HSE06 gives YIn₂Si₂ (I4/mmm) a theoretical band-gap energy of 0.00 eV.
HSE06 gives AgIrLa₂ (P4/mmm) a DOS within ~0.2 eV of E_F of 0.595 states/eV per atom, a mean Fermi velocity ⟨v_F⟩ of 6.584 10⁵ m/s, a Voigt–Reuss–Hill shear modulus of 26.09 GPa, an aggregate Young's modulus Y (VRH) of 70.54 GPa, an elastic tensor component C11 of 115.0 GPa and an elastic tensor component C12 of 58.08 GPa.
r2SCAN gives CdKSbBrCl₅ (P1) a V/N of 31.7 Å³/atom.
CHGNet 0.3.0 (machine-learned potential) predicts that Ti5Ru (Cmmm) (+1% uniaxial strain along [100]) (remark: doubtful: it relaxed to a cell whose proportions differ from the given one's by over 8%) has an E_strained − E_unstrained of 0.304 meV atom⁻¹ and an applied uniaxial stress (σ > 0 for tension) of 0.598 GPa.
r2SCAN predicts that AuIn₃O₆ (P1̄) has a hole effective mass m_h* harmonically averaged over directions of 1.212 m_e and a max. Γ phonon freq. (computed cell) of 648.0 cm⁻¹.
DD-PBE0 predicts that Al₄GaInP₂Sb₄ (Cm) has a theoretical band-gap energy of 1.18 eV.
HSE06 predicts that SnInMg₆ (P4/mmm) (remark: without LO-TO splitting) has an ω_max(Γ) of 239 cm⁻¹.
SCAN gives AgLi₃Cl₄ (I4̄2m) (remark: doubtful: it includes the strain energy of another functional's geometry) a ΔH_f of -1.71 eV atom⁻¹.
HSE06 gives IrLu (P6₃/mmc) a ΔH_f of -0.81 eV atom⁻¹. When IrLu (Pm-3m) is measured, the formation enthalpy is -171 kJ/mol (298 K, high temperature calorimetry).
PET-OMat-S (machine-learned potential) predicts that Mo₆W (R3̄m) has a Voigt–Reuss–Hill shear modulus of 116.3 GPa, an aggregate Young's modulus Y (VRH) of 302.8 GPa, an elastic tensor component C11 of 402.9 GPa, an elastic tensor component C12 of 172.3 GPa, an elastic tensor component C13 of 186.7 GPa and an elastic tensor component C33 of 389.7 GPa.
HSE06 gives Zn₅CuY (P4/mmm) a theoretical band-gap energy of 0.00 eV.
PBEsol gives ZrCa₆Se₈ (Fm3̄m) (under 4 GPa) (remark: without LO-TO splitting) an ω_max(Γ) of 283 cm⁻¹.
PBEsol predicts that TiAl2 (Cmmm) has a room-temperature resistivity of 18.2 μΩ-cm.
HSE06 gives Zn₂Au₂Sr (Fmmm) a V/N of 21.9 Å³/atom.
PBEsol predicts that B₂Ga₂Al₃P₇ (R3m) has a lowest optical phonon frequency at Γ (imaginary shown as negative) of 50.34 cm⁻¹.
HSE06 predicts that HgCdSeTe (Pm) has a theoretical band-gap energy of 0.50 eV.